* unmodified gold (111), ordered monolayer of the carboxylic acid C13H26O2 (R-COOH → RCOO* + ½ H2, R = dodecyl), packing density 3.92 molecules/nm², 2 per supercell: rev-vdW-DF2 (remark: this kind of calculation missed its lab check; such changes were mostly too negative; without the herringbone reconstruction) ΔWF upon coating -0.79 eV
* melt-quenched amorphous InGaZnO4 (quench rate 3 K/ps), Zn atom (bonded to 5 O; 2.61 Å from the defect) at interstitial H (charge -1; as a hydroxyl; nearest metals Zn at 2.5 Å, Zn at 2.6 Å, Ga at 2.7 Å, Zn at 2.8 Å and Ga at 3.2 Å): LAK on r²SCAN geometries (remark: such values missed their lab check; a learned potential made the glass; metals trap two of the electrons, and in HSE06 such forms are almost never as stable as charge +1; includes a lasting rearrangement of the glass; the sign means little, as η is near 1) C_Q (e²qQ/h) of ⁶⁷Zn 20.2 MHz
* lithium fluoride (Fm-3m), mode I cleavage on (110), cleavage across an interplanar gap of 1.41 Å, exposing Li and F atoms on each side: r²SCAN (remark: not checked against measurements) ideal work of separation to form two surfaces relaxed with (1×1) periodicity 1.903 J m⁻², rigid W_sep (both faces together, unrelaxed) 2.10 J m⁻², peak tensile stress in unrelaxed cleavage 15.1 GPa, crack opening at the maximum of the traction–separation curve 0.6 Å, rigid decohesion energy per bond crossing the cleavage plane 0.37 eV
* cleavage of the LaF2–F bond in gas-phase LaF3: PBE0-D3(BJ)//ωB97X-D3(BJ) (remark: not checked against measurements) energy required to break the bond at T = 0 K 6.51 eV
* electron-induced dipolar dissociation of gaseous C2F5COF into F⁻ and rearranged CF2CF2CFO⁺, parent molecule: pentafluoropropionyl fluoride: r²SCAN-D4//ωB97X-D3(BJ) (remark: not checked against measurements) thermochemical threshold at 0 K 10.75 eV
* pristine RuAl(110), surface Ru atom (bonded to H, 6 Al and 4 Ru, and to C and Hf of the adsorbate; 0.2 Å above the adsorbate-free surface's top heavy atom) beside reacted HfCp(NMe2)3 (split into C11H22HfN3 (on Al and Ru) and H (on Ru)), at a coverage of 1.00/nm²: PBEsol ΔSCF on r²SCAN+rVV10 geometries (remark: its lab check passed, but had no case like this; other products may be lower) Ru 3d5/2 binding energy shift relative to the substrate peak 0.65 eV
* one NH3 molecule on free-standing monolayer h-BN with a ten-atom hole (two fused rings) whose 8 rim atoms each carry one H, the relaxed defect's two sides differ, and one is called the upper, at the transition state for passing through: HSE06-D3(BJ) on r²SCAN+rVV10 geometries (remark: a lower path may be missing) calculated E_g at Γ (94-atom periodic sheet) 5.48 eV
* a-Al2O3 (7.2 OH/nm²), reaction O-[C3H9Si]* + MoOCl4 → O-MoCl4(O[C3H9Si])* at a full inhibitor layer of (dimethylamino)trimethylsilane (bound by SiMe3(NMe2) + H* → SiC3H9* + C2H7N; 2.7 per nm²), cell footprint 1.11 nm², gas pressure set to 10 Pa: transition-state theory on r²SCAN+rVV10 (remark: not checked against measurements; an unconfirmed saddle; one patch of a glass that a learned potential made; the product can fall back, so it assumes a further step that takes 1 s; the slab has a lower form; with estimated vibrations) log10 of the site-normalised net rate (s⁻¹) at 250 °C, parallel reactions not considered -10.3, log10 of the site-normalised net rate (s⁻¹) at 400 °C, parallel reactions not considered -8.2, log10 of the site-normalised net rate (s⁻¹) at 550 °C, parallel reactions not considered -8.1